RhCl(PF3)2 adsorbed on Rh(111) precovered with 6.4 CH3 per nm², 1.57 nm² cell by r²SCAN+rVV10//rev-vdW-DF2 (remark: the same calculation in rev-vdW-DF2 missed its lab check on clean surfaces; it may split as it lands; the slab's lower magnetic state isn't used) => ΔΔE_ads vs. clean surface (positive = weaker binding) 0.78 eV
single gas-phase pair of neutral Mn atoms, lowest electronic state found, the interaction energy over the bare nuclei's repulsion by scalar-relativistic r²SCAN (remark: not checked against measurements) => screening function at an interatomic distance of 0.5 Å 0.0597, screening function at an interatomic distance of 0.6 Å 0.0358, screening function at an interatomic distance of 0.7 Å 0.0221, screening function at an interatomic distance of 0.8 Å 0.0142, screening function at an interatomic distance of 0.9 Å 0.00920, screening function at an interatomic distance of 1 Å 0.00584
hydrogen interstitial defect in amorphous In-Sn-Zn oxide of metal composition In:Sn:Zn = 3:1:2, charge -1, as a hydroxyl whose O is bonded to Sn at 2.14 Å, In at 2.17 Å, with the next O 1.72 Å from H by DFT (r2SCAN) (remark: a learned potential made the glass; this method's wavenumbers just missed their lab check) => O-H stretching mode frequency (harmonic) 3135 cm⁻¹, O-H bond length 0.993 angstrom, Bader net charge on hydrogen 0.62 e
monoclinic HfO2 in P21/c, interstitial W, charge +3, spin 1/2, about C1 symmetry, nucleus: Hf with 7 O at 2.07 to 2.21 Å, 2.85 Å from the atom with the most spin by PBEsol on HSE06 geometries (remark: hardly checked against measurements for such a metal; the isotropic part lacks core polarization) => ¹⁷⁷Hf isotropic hyperfine parameter a_iso 2.20 MHz, dipolar ¹⁷⁷Hf hyperfine coupling constant T (A∥ = a_iso + 2T) 4.64 MHz